compound	symmetry	case	functional	remark	result
HfB2	P6/mmm	Nb migration by the vacancy mechanism, on Hf's site, paired with a vacancy of Hf	r2SCAN	-	QTAIM charge of Nb in the ground-state configuration 1.40 e; magnetic moment of the niobium atom in the minimum-energy configuration 0 Bohr magnetons; relaxation volume in the lowest-energy state -5.6 Å^3; nearest niobium-boron separation in the lowest-energy state 2.47 angstrom; nearest niobium-hafnium separation in the lowest-energy state 3.10 angstrom
NiAl (nickel monoaluminide)	#221	Nb substituting for Al	r2SCAN	-	net Bader charge of niobium 1.10 e; local magnetic moment on Nb 0 Bohr magnetons; relaxation volume ΔV_rel 7.3 Å^3; shortest Nb-Ni interatomic distance 2.51 angstrom; shortest Nb-Al interatomic distance 2.90 angstrom
interstitial Nb in amorphous Ti38B25N37	-	largest-void insertion with ionic relaxation, mean of the per-site values	r2SCAN	a learned potential made the glass	QTAIM charge of Nb at the saddle point of the hop with the smallest migration barrier 1.41 e; volume assigned to niobium by Bader partitioning at the transition state of the lowest-activation-energy hop 13.6 Å^3; magnetic moment of Nb at the saddle point of the lowest-barrier hop 0 Bohr magnetons; distance from Nb to its nearest atom at the easiest hop's saddle 2.04 angstrom
TiSi2	Cmcm	Nb on Ti's site	r2SCAN	-	net Bader charge of niobium 0.90 e; local magnetic moment on Nb 0 Bohr magnetons; relaxation volume ΔV_rel 2.2 Å^3; shortest Nb-Si interatomic distance 2.61 angstrom; shortest Nb-Ti interatomic distance 3.33 angstrom